[DD-RSH-CAM] α-quartz SiO2, lithium atom occupying a silicon lattice site (LiSi) (remark: this charge state isn't settled): displacement of the Li atom from the lattice site (charge -1) = 0.33 Å